Crystal	Symmetry	Theory	Remark	Formation energy referenced to the Fm3̄m phases of KReF₆ and KReCl₆ [meV atom⁻¹]
KReClF₅	I4mm	SevenNet-0 (machine-learned potential)	doubtful: the cell and its end members may not have kept one structure	-9.220